DFT results

r2SCAN+rVV10 predicts that Cs2NaInCl6 (Fm-3m) has a theoretical density of 3.57 g/cm^3, an energy relative to competing phases of -21 meV per atom and a cohesive energy Ec of 3.37 eV per atom.

r2SCAN+rVV10 gives AlBe₂Cd₂Ag₂BS₈ (P4̄, no. 81) a theoretical density of 4.20 g/cm^3, an energy relative to competing phases of 33 meV per atom and a cohesive energy Ec of 4.00 eV per atom.

r2SCAN+rVV10 predicts that SnGe₄Si (P4₂/n, no. 86) has a theoretical density of 4.94 g/cm^3, an energy relative to competing phases of 120 meV per atom and a cohesive energy Ec of 3.97 eV per atom.

DFT (r2SCAN) gives Ti₃LiO₄ (C2/m, no. 12) a theoretical density of 4.90 g/cm^3, an energy relative to competing phases of 87 meV per atom, a cohesive energy Ec of 6.12 eV per atom and a density of states at the Fermi level of 0.36 per eV per atom.

DFT (r2SCAN) gives Ca2AuSb (Fm-3m) a theoretical density of 6.31 g/cm^3, an energy relative to competing phases of 48 meV per atom and a cohesive energy Ec of 3.56 eV per atom.

DFT (r2SCAN) predicts that PtTa₂S₆ (P3̄m1, no. 164) has a theoretical density of 6.66 g/cm^3, an energy relative to competing phases of 66 meV per atom, a cohesive energy Ec of 5.26 eV per atom and a density of states at the Fermi level of 0.40 per eV per atom.

DFT (r2SCAN) gives ZnBe₃Po₄ (P4̄3m, no. 215) a theoretical density of 7.18 g/cm^3, an energy relative to competing phases of 15 meV per atom and a cohesive energy Ec of 2.86 eV per atom.

DFT (r2SCAN) gives Ca2Sc2O5 (Cmcm) a theoretical density of 3.73 g/cm^3, an energy relative to competing phases of 34 meV per atom and a cohesive energy Ec of 6.48 eV per atom.

DFT (r2SCAN) predicts that IrHf₂ScGeAs (Pmmn, no. 59) has a theoretical density of 10.71 g/cm^3, an energy relative to competing phases of 22 meV per atom, a cohesive energy Ec of 6.22 eV per atom and a density of states at the Fermi level of 0.31 per eV per atom.

DFT (r2SCAN) predicts that ordered Hg₀.₂₅Zn₀.₇₅O (Pmn2₁, no. 31) has a theoretical density of 7.33 g/cm^3, an energy relative to competing phases of 54 meV per atom and a cohesive energy Ec of 3.30 eV per atom.

DFT (r2SCAN) predicts that Mg₅Pb₅Ag₈Li₂S₂₀ (I4̄, no. 82) has a theoretical density of 5.60 g/cm^3, an energy relative to competing phases of 102 meV per atom, a cohesive energy Ec of 3.34 eV per atom and a density of states at the Fermi level of 0.26 per eV per atom.

DFT (r2SCAN) gives Au₂Pt₅Pd₂Nb₃ (Cm, no. 8) a theoretical density of 16.11 g/cm^3, a cohesive energy Ec of 5.77 eV per atom and a density of states at the Fermi level of 0.532 per eV per atom.

DFT (r2SCAN) gives NbSc₄C₄Br (R3̄m, no. 166) a theoretical density of 4.76 g/cm^3, an energy relative to competing phases of 41 meV per atom, a cohesive energy Ec of 6.33 eV per atom and a density of states at the Fermi level of 0.15 per eV per atom.

DFT-PBEsol gives Ta₃YC₄ (R3̄m, no. 166) a theoretical density of 11.92 g/cm^3, an energy relative to competing phases of 7 meV per atom and a density of states at the Fermi level of 0.27 per eV per atom.

DFT (r2SCAN) predicts that LiNi6In13 (I-4m2) has a theoretical density of 8.01 g/cm^3, an energy relative to competing phases of 46 meV per atom, a cohesive energy Ec of 3.20 eV per atom and a density of states at the Fermi level of 0.37 per eV per atom.

DFT (r2SCAN) predicts that GaBO3 (C2/c) has a theoretical density of 3.91 g/cm^3, an energy relative to competing phases of 98 meV per atom and a cohesive energy Ec of 5.76 eV per atom.